YF3 (space group P-3m1), (10-10) surface, 10.2 Å film
functional: PBE0@PBE
electron affinity: 1.08 eV

Pb3Se2Te(010) slab (space group #11), film thickness 4.4 Å
functional: HSE06@PBE
electron affinity: 3.24 eV

ZrSSe (space group #12), two-dimensional crystal, 1L nanosheet
functional: GGA-PBE
electron affinity: 5.25 eV

ZnSO4 (space group I-4), (100) surface, 5.0 Å film
functional: GGA-PBE
electron affinity: 3.94 eV